Within rigid-ion Morse (force field), Ca3Al2O6 (space group I4/mmm) (remark: without LO-TO splitting) is found to have a highest-frequency Γ mode without LO–TO splitting of 786 cm⁻¹.
KNaAsH (space group P3m1) (on the lattice of KNaPH) was studied in HISS (remark: without LO-TO splitting), where its highest-frequency Γ mode without LO–TO splitting equals 2038 cm⁻¹.
Within DFT (PBEsol), Ge5C3 (space group Cm) (-1% biaxial strain in the (001) plane) (remark: without LO-TO splitting) is found to have a highest-frequency Γ mode without LO–TO splitting of 1012 cm⁻¹.
Within MACE-MPA-0 (machine-learned potential), indium gold aluminum arsenide (In3Au3AlAs7) (space group #160) (remark: without LO-TO splitting) is found to have a highest-frequency Γ mode without LO–TO splitting of 300 cm⁻¹.
Within DFT (PBEsol), potassium copper chloride (KCuCl2) (space group #166) (+2% biaxial (0001) strain at constant perpendicular cell length) (remark: without LO-TO splitting) is found to have a highest-frequency Γ mode without LO–TO splitting of 418 cm⁻¹.
Within DFT (PBEsol), Rb2CN2 (rubidium carbodiimide) (space group #12) (remark: without LO-TO splitting) is found to have a highest-frequency Γ mode without LO–TO splitting of 2010 cm⁻¹.
Within DFT (PBEsol), strontium nickel silicide (SrNi2Si2) (space group #139) (-2.4% (001) biaxial strain) (remark: without LO-TO splitting) is found to have a highest-frequency Γ mode without LO–TO splitting of 369 cm⁻¹.
Within DFT (PBEsol), MgCdHgZnS4 (space group Pm) (remark: without LO-TO splitting) is found to have a highest-frequency Γ mode without LO–TO splitting of 350 cm⁻¹.